Calculated properties

[r²SCAN] Nb2YbRb2O7 (#139): mean Bader charge (Rb) = 0.85 e, mean Bader charge (Yb) = 1.86 e, mean Bader charge (Nb) = 2.80 e, mean Bader charge (O) = -1.31 e
[r2SCAN+U] NbFeSr2O6 (#123): energy above hull = 25 meV/atom, density = 5.51 g/cm³
[r2SCAN+rVV10] Ba3TeO4Br2 (#38): electron mass (along a) = 0.82 m_e, electron mass (along c) = 1.9 m_e, electron mass (along b) = 2.8 m_e
[r2SCAN+rVV10] KOsP (P4/nmm): states at Fermi level with spin-orbit coupling = 0.42 per eV per atom, cohesive energy with spin-orbit coupling = 4.63 eV/atom
[r²SCAN] Al2Pt2Mg (#59): bulk modulus = 132 GPa
[r²SCAN] PdInSb (F-43m): electrons per atom (filled shells, Pd 4d) = 9.3, band centre from the Fermi level (filled shells, Pd 4d) = -3.70 eV, electrons per atom (filled shells, In 5s) = 1.2, band centre from the Fermi level (filled shells, In 5s) = -5.76 eV, electrons per atom (filled shells, In 5p) = 1.8, electrons per atom (filled shells, Sb 5s) = 1.6
[r²SCAN] Ca5Sr4Ba2 (#12): volume = 53.7 Å³/atom
[r²SCAN] Mo5Si3 (#193): mean Bader charge (Mo) = 0.36 e, mean Bader charge (Si) = -0.60 e
[r²SCAN] PdMg3Sc3Ge2 (#189): resistivity times mean free path along worst axis = 70.6 ×10⁻¹⁶ Ω m²
[r²SCAN] Pt4HfYSi2 (#38): nearest neighbours (Pt–Si) = 2.41 Å, nearest neighbours (Hf–Si) = 2.79 Å, nearest neighbours (Y–Si) = 2.80 Å
[r²SCAN] ZnMn4Mo (#216): field gradient Vzz (Mo) = -2.30 ×10²¹ V/m², field gradient's asymmetry (Mo) = 0.00, quadrupole coupling size (Mo) = 1.22 MHz, highest NQR line (Mo) = 0.367 MHz, field gradient Vzz (Mn) = -3.60 ×10²¹ V/m², field gradient's asymmetry (Mn) = 0.74
[r2SCAN+rVV10 shifted to the HSE06 gap] MoWTe3Se (#187): refractive index at long wavelengths = 3.87, electronic permittivity = 15.0, refractive index at 589 nm = 4.41, birefringence at long wavelengths = 0.793, birefringence at 589 nm = 0.663, onset of direct absorption at 1 per μm = 1.31 eV
[r²SCAN] PdCo2Ti3 (#123): unscreened plasma energy of free electrons = 3.35 eV, least unscreened plasma energy over polarisations = 1.08 eV, lowest plasmon = 14.31 eV, sunlight absorbed by an opaque piece = 44 %, daylight through a 10 nm film = 28 %, width of hyperbolic range = 0.00 eV
[r2SCAN+rVV10] Y6SbP2Te3 (#12): band centre from the Fermi level (filled shells, P 3p) = -3.40 eV, electrons per atom (filled shells, Te 5s) = 1.6, band centre from the Fermi level (filled shells, Te 5s) = -12.34 eV, electrons per atom (filled shells, Te 5p) = 4.6, band centre from the Fermi level (filled shells, Te 5p) = -3.96 eV
[r²SCAN] PuO2H (#11): distance to the next valence band of its spin = 0.07 eV
[r²SCAN] ZnK2PH (#11): electron mass (at 6° from the normal to the ab plane) = 0.61 m_e, electron mass (across that direction) = 0.55 m_e